Hf$_{11}$Ru (Immm, orthorhombic); PET-OMAD-S (machine-learned potential) (remark: without LO-TO splitting); highest Γ-point phonon frequency 171 cm⁻¹
CaSn$_{2}$O$_{5}$ (C2/c, monoclinic); SevenNet-l3i5 (machine-learned potential) (remark: without LO-TO splitting); highest Γ-point phonon frequency 735 cm⁻¹
Cr4N (Pm-3m); PBEsol (remark: without LO-TO splitting); highest Γ-point phonon frequency 768 cm⁻¹
Cd3Zn2S3Te2 (I-4m2); Stillinger-Weber (force field) (remark: without LO-TO splitting); highest Γ-point phonon frequency 411 cm⁻¹